Calculated properties

Compound, Space group, System, Theory, Remark, Result
β-Si3N4, P63/m, "interstitial Pd, in the lowest form on its migration path", r2SCAN, not checked against measurements, minimum principal component of the elastic dipole tensor for q = 0 (positive = expansive) 4.6 eV; second-largest principal component of the elastic dipole tensor for charge state 0 (positive if the defect expands the lattice) 4.6 eV; maximum eigenvalue of the elastic dipole tensor P_ij for q = 0 (positive = expansive) 5.7 eV
amorphous SiO2 surface bearing 4.1 OH groups per nm², -, "tetrakis(ethylmethylamido)hafnium adsorbed on a full inhibitor layer of acetic acid (bound by AcOH + OH* → C2H3O2* + H2O; 3.4 per nm²), 1.45 nm² supercell", transition-state theory on optB88-vdW//r2SCAN+rVV10, not checked against measurements; one patch of a glass that a learned potential made; the slab has a lower form; with estimated vibrations, log10 of the molecular desorption rate constant in s⁻¹ at 150 °C 10.6
InGaZnO4 in the amorphous state, -, "O atom (neighbours Zn at 1.93 Å (which has 4 O), Zn at 1.97 Å (4 O), Zn at 2.10 Å (4 O), In at 2.10 Å (5 O); 2.32 Å from the defect) at an O vacancy holding one H (charge -1; as H on metal; the missing O was bonded to 1 Ga and 3 Zn; nearest metals Zn at 1.8 Å, Zn at 1.9 Å, Zn at 2.0 Å, Ga at 3.0 Å and In at 3.3 Å)", LAK ΔSCF on r2SCAN geometries, "not checked against measurements; a learned potential made the glass; it may ionize in a larger cell; metals trap two of the electrons, and in HSE06 such forms are almost never as stable as charge +1; without the cell's charged background, about 0.2 eV higher per unit of positive charge", O 1s XPS binding energy shift vs. the mean over O atoms in the defect-free film -0.90 eV
"Ru2Al3(110)/O/Ru2Al3(110) sandwich (Os2Al3-type Ru2Al3, 8 O atoms per nm²)", -, "bottom-to-top order, close-packed directions parallel", PBEsol + Landauer transport, the same calculation in r2SCAN missed its lab check on sharp joins of pure metals; an idealized interface; its magnetic state is unsure; a lower structure may exist, spin-up specific resistance 12.1 fΩ m²; spin-resolved specific resistance (spin down) 12.1 fΩ m²
CH3C(ads) on Ir(111), -, surface cell area 1.03 nm², RPBE//rev-vdW-DF2, "a forced packing, past saturation", "ΔE_f per adsorbate at 10.7 nm^-2 vs. CH4(g) and H2(g), mean 2.53 eV; ΔE_f per adsorbate at 11.6 nm^-2 vs. CH4(g) and H2(g), mean 2.85 eV"
"O-covered TiN(111) (1 ML O in the sites the next N layer would occupy), 1/3 of the O carrying H", -, "reaction O-H* + MoOCl4 → O-MoOCl3* + HCl, 10 Pa gas pressure, 0.93 nm² cell", transition-state theory on optB88-vdW//r2SCAN+rVV10, r2SCAN+rVV10 missed its lab check on sticking probabilities; a lower path may exist; with estimated vibrations, "lg(k_rev/s⁻¹), T = 250 °C 10.4; log10 of the reaction probability per impingement at T = 250 °C 0.0"
"Zr(OtBu)4 adsorbed on hydroxylated α-Al2O3(0001), with 15.3 bridging OH per nm²", -, molecularly adsorbed at 0.73 per nm², r2SCAN+rVV10, -, shortest nonbonded H···H distance between adsorbate and surface 2.09 Å; largest adsorption-induced change in Zr-O bond length 0.015 Å
zinc-blende GaAs, F-43m, "Na on Ga's site, charge -2, no free-carrier scattering, 1e20 defects/cm³", r2SCAN + T-matrix and Boltzmann transport, this method missed its lab check on dopants that give free carriers; the defect's scattering is probably a little low, average defect scattering rate of 0.5 THz phonons from the force-constant difference alone 0.20 ns⁻¹; average defect scattering rate of 1 THz phonons from the force-constant difference alone 10 ns⁻¹; average defect scattering rate of 1.5 THz phonons from the force-constant difference alone 98 ns⁻¹; average defect scattering rate of 2 THz phonons from the force-constant difference alone 100 ns⁻¹; average defect scattering rate of 3 THz phonons from the force-constant difference alone 67 ns⁻¹; average defect scattering rate of 4 THz phonons from the force-constant difference alone 17 ns⁻¹
NiSi2, -, "open step edge parallel to [11-2] between (111) terraces, fluorite structure, unreconstructed, terrace ending in a whole Si-Ni-Si layer, one layer high, from the vicinal (021) surface with terraces 3.8 Å wide, third lowest-energy edge termination in PBEsol at midway chemical potentials, whose least coordinated atom is Si with 4 neighbours, stoichiometric, for the Si atom with 7 neighbours within 2.80 Å", PBEsol, -, "displacement u_⊥ from the bulk lattice site (normal to the vicinal plane, positive outwards) -0.02 Å; average change from bulk in the lengths of bonds to neighboring atoms 0.1 %"
the gas-phase reaction Ti(NMe2)(OH)3 → Ti(OH)3 + NMe2, -, -, ωB97M-V//PBE0-D3(BJ), "not checked against measurements; unsure, as CCSD(T) disagrees", "enthalpy of bond dissociation at 298 K 277.7 kJ/mol; free energy change ΔG for the reaction at 298 K, 1 bar 225 kJ/mol; free energy change ΔG for the reaction at 500 K, 1 bar 188 kJ/mol; free energy change ΔG for the reaction at 700 K, 1 bar 152 kJ/mol"
CO2 adsorbed on Al/Ni-terminated NiAl(110), -, -, optB88-vdW//rev-vdW-DF2, the same calculation in rev-vdW-DF2 missed its lab check, adsorption energy ΔE_ads (exothermic negative) -0.74 eV; formation energy w.r.t. H2O(g) + CH4(g) + H2(g) 1.13 eV
S_Se point defect in suspended monolayer 1T-PtSe2, -, -, rev-vdW-DF2, "a lower bound, as the guest's own compounds aren't counted; not checked against measurements", "E_form (neutral, Pt-rich, α-S reservoir) -0.48 eV; E_form (neutral, Se-rich, α-S reservoir) -0.04 eV"
the aqueous cleavage of the Si-F bond of SiH2(SiH3)-F (a cluster model of silicon after a halogen's etch) by water, -, "3 further explicit waters, in pure water, associative path", ωB97M-V/C-PCM//B3LYP-D4, "this method missed its lab check; in ωB97M-V/SMD it lies below a neighboring minimum, so is no barrier from that side", "TS2 free energy vs. free reactants (2 H transfers, 25 °C) 71.8 kJ/mol; G(TS3) − G(separated reactants) at 25 °C for Si–F bond breaking with 2 H transfers 74.4 kJ/mol"
Zr-substituted perovskite SrTiO3 (1 Zr on Ti sites per 4 formula units), -, "P1 phase, (001) film, biaxial strain of 0%, a ≤ b in pseudocubic notation", r2SCAN+rVV10, not checked against measurements; for one orientation of the dopants, unit cell parameter a 3.953 Å; b-axis lattice constant 3.953 Å; c lattice parameter 3.978 Å; formula unit volume V_fu 62.15 Å^3; average cation–anion–cation bond angle between linked octahedra 166.9 degrees; maximum angular distortion of the unit cell from 90° 0.1 degrees
SiBr* → Br* + Si* step on silicon-terminated NbSi2(10-12), -, -, harmonic transition-state theory on optB88-vdW//rev-vdW-DF2, "the same calculation in rev-vdW-DF2 missed its lab check on barriers; no saddle, as the path falls straight to the products", "log10(k_f/s⁻¹) at 200 °C 6.8; log10(k_f/s⁻¹) at 300 °C 7.8; log10(k_f/s⁻¹) at 400 °C 8.5; log10 k_b (s⁻¹ per site, unit coverages) at 300 °C 6.1"
acid hydrolysis of the B–F bond in [BF3–F]⁻ by H3O⁺ in aqueous solution, -, "adduct-free direct pathway, 1 M etchant, 3 added explicit waters", LC-ωPBE-D3(BJ)/SMD//B3LYP-D4, this method missed its lab check; the change with temperature is unreliable, base-10 logarithm of the per-bond Eyring rate in s⁻¹ at 80 °C and an etchant concentration of 1 mol L⁻¹ -8.2; base-10 logarithm of the per-bond Eyring rate in s⁻¹ at 160 °C and an etchant concentration of 1 mol L⁻¹ -5.5